First-principles data

Formula; Space group; Method; Electronic DOS at the Fermi energy [per eV per atom]
rhombohedral InWTi6; R-3m, no. 166; r2SCAN meta-GGA; 0.83
orthorhombic Ag9Rh4La11; Cmmm, no. 65; r2SCAN meta-GGA; 0.89
orthorhombic AuPd2La6; Immm, no. 71; r2SCAN meta-GGA; 0.93
monoclinic Ga3Ru2La3; C2/m, no. 12; r2SCAN meta-GGA; 0.53
orthorhombic Rh5Sc2Sb; Pbam, no. 55; r2SCAN meta-GGA; 0.53
monoclinic nickel(III) sulfate; C2/c, no. 15; r2SCAN+U; 0.27
monoclinic NbMnSe4; P2/m, no. 10; r2SCAN+rVV10; 0.35
monoclinic ScY2Te4; C2/m, no. 12; r2SCAN+rVV10; 0.24
hexagonal IrNi3; P63/mmc, no. 194; r2SCAN meta-GGA; 1.33
monoclinic Ag2Ca2Ba3; C2/m, no. 12; r2SCAN meta-GGA; 0.99
orthorhombic SnAgMgSc; Pmmm, no. 47; r2SCAN meta-GGA; 0.41
CaPdZnAl; R3m; r2SCAN meta-GGA; 0.46
Sr2Au3Sn5; Ibam; r2SCAN meta-GGA; 0.37
orthorhombic Ga4CuSr; Cmcm, no. 63; r2SCAN meta-GGA; 0.27
monoclinic Au2Pd5La5; C2/m, no. 12; r2SCAN meta-GGA; 0.65
K6PtAs2; R-3m; r2SCAN+rVV10; 0.037